First-principles data

a-InGaZnO4 model prepared by cooling at 270 K/ps, In atom (neighbours O at 2.09, 2.12, 2.13, 2.22, 2.41 and 2.56 Å; nearest metal Zn at 3.19 Å; 3.37 Å from the defect) at an O vacancy (charge +2; the missing O was bonded to 1 In, 1 Ga and 2 Zn; nearest metals Zn at 1.6 Å, In at 2.3 Å, Zn at 2.3 Å, Ga at 2.7 Å and In at 3.4 Å) by r²SCAN (remark: not checked against measurements; a learned potential made the glass; without the cell's charged background, about 0.2 eV higher per unit of positive charge; with the core hole its sign may differ) → initial-state In 1s binding-energy shift (relative to its element's mean in the defect-free film) 0.63 eV, initial-state In 1s binding-energy shift (relative to the same atom without the defect) 0.68 eV